DFT results

[r²SCAN] orthorhombic AuSn intermetallic (Pnma, #62): mass density = 11.92 g/cm³, mean nearest-neighbour distance = 2.810 Å, cell parameter a = 8.609 Å, unit-cell parameter b = 3.656 Å, lattice constant c = 5.589 Å, mean bond length between the Sn site and its 8 nearest neighbours = 3.081 Å [observed: AuSn (NiAs type, P63/mmc): density 11.6 g/cm³]
[r²SCAN] trigonal tin mercury beryllium telluride SnHgBe₂Te₄ (P3m1, #156): mass density = 5.887 g/cm³, mean nearest-neighbour distance = 2.631 Å, cell parameter a = 4.143 Å, lattice constant c = 16.09 Å, mean bond length between the Sn site and its 4 nearest neighbours = 3.125 Å
[r²SCAN] tetragonal rubidium potassium calcium antimonide RbKCa₂Sb₂ (P4mm, #99): mass density = 3.077 g/cm³, mean nearest-neighbour distance = 3.323 Å, cell parameter a = 5.370 Å, lattice constant c = 8.391 Å, mean bond length between the Sb site and its 4 nearest neighbours = 3.164 Å
[r²SCAN] monoclinic Mg₃PBr₃ (Pm, #6): mass density = 2.727 g/cm³, mean nearest-neighbour distance = 2.506 Å, cell parameter a = 6.799 Å, unit-cell parameter b = 4.256 Å, lattice constant c = 7.230 Å, conventional unit cell angle β = 90.10 deg
[r²SCAN] rhombohedral barium strontium rhenium oxide Ba₂SrRe₂O₈ (R3̄m, #166) (remark: not the ground state): mass density = 6.614 g/cm³, mean nearest-neighbour distance = 2.001 Å, cell parameter a = 5.959 Å, lattice constant c = 21.13 Å, average distance d_avg from Re to the 4 nearest atoms = 1.841 Å
[r²SCAN] tetragonal strontium copper fluoride SrCuF₄ (I4/mcm, #140): mass density = 4.447 g/cm³, mean nearest-neighbour distance = 1.990 Å, cell parameter a = 5.660 Å, lattice constant c = 10.59 Å, average distance d_avg from Cu to the 4 nearest atoms = 1.890 Å [observed: a = 5.643, c = 10.672 Å (KBrF4 type)]
[r²SCAN+D3(BJ)] NiAgC4N4 (Cmcm): mass density = 2.811 g/cm³, mean nearest-neighbour distance = 1.319 Å, cell parameter a = 10.17 Å, unit-cell parameter b = 10.24 Å, lattice constant c = 6.144 Å, average distance d_avg from Ag to the 4 nearest atoms = 2.112 Å
[r²SCAN] D019 Ti₃In: mass density = 5.967 g/cm³, mean nearest-neighbour distance = 2.928 Å, cell parameter a = 5.900 Å, lattice constant c = 4.771 Å, shortest interatomic distance involving In = 2.938 Å [observed: a = 5.92 Å (D0_19 (Ni3Sn type), 298 K, X-ray diffraction)]
[r²SCAN] orthorhombic cesium gold telluride CsAuTe (Cmcm, #63): mass density = 5.852 g/cm³, mean nearest-neighbour distance = 2.960 Å, cell parameter a = 7.678 Å, unit-cell parameter b = 8.905 Å, lattice constant c = 7.594 Å, mean bond length between the Te site and its 2 nearest neighbours = 2.597 Å
[r²SCAN] tetragonal Mg₄LaAg intermetallic (P4/mmm, #123): mass density = 4.041 g/cm³, mean nearest-neighbour distance = 3.045 Å, cell parameter a = 3.404 Å, lattice constant c = 12.20 Å, mean bond length between the La site and its 12 nearest neighbours = 3.468 Å
[r²SCAN+D3(BJ)] rhombohedral magnesium thallium oxide MgTl₂O₂ (R3̄m, #166): mass density = 9.292 g/cm³, mean nearest-neighbour distance = 2.305 Å, cell parameter a = 3.235 Å, lattice constant c = 27.50 Å, mean bond length between the Mg site and its 6 nearest neighbours = 2.170 Å
[r²SCAN] orthorhombic HfZrTi₂Ta₄Ge₄ (Amm2, #38): mass density = 10.74 g/cm³, mean nearest-neighbour distance = 2.712 Å, cell parameter a = 5.417 Å, unit-cell parameter b = 5.417 Å, lattice constant c = 14.55 Å, average distance d_avg from Hf to the 5 nearest atoms = 2.750 Å
[r²SCAN+rVV10] trigonal Zr₂WS₂Se₄ (P3m1, #156): mass density = 6.025 g/cm³, mean nearest-neighbour distance = 2.585 Å, cell parameter a = 3.614 Å, lattice constant c = 18.18 Å, mean bond length between the W site and its 6 nearest neighbours = 2.534 Å
[r²SCAN] tetragonal CuAgB₂S₄ (I4̄, #82): mass density = 4.409 g/cm³, mean nearest-neighbour distance = 2.059 Å, cell parameter a = 5.225 Å, lattice constant c = 8.864 Å, average distance d_avg from Cu to the 4 nearest atoms = 2.343 Å, average distance d_avg from Ag to the 4 nearest atoms = 2.458 Å
[r²SCAN+D3(BJ)] Nb4TeSe (Imma): mass density = 7.822 g/cm³, mean nearest-neighbour distance = 2.740 Å, cell parameter a = 4.820 Å, unit-cell parameter b = 4.847 Å, lattice constant c = 21.02 Å, average distance d_avg from Se to the 5 nearest atoms = 2.683 Å
[r²SCAN] Zn2TiO4 (C2/m): mass density = 5.112 g/cm³, mean nearest-neighbour distance = 1.916 Å, cell parameter a = 10.53 Å, unit-cell parameter b = 3.073 Å, lattice constant c = 5.193 Å, conventional unit cell angle β = 110.2 deg [observed: Zn2TiO4 (spinel, Fd-3m): density 5.12 g/cm³]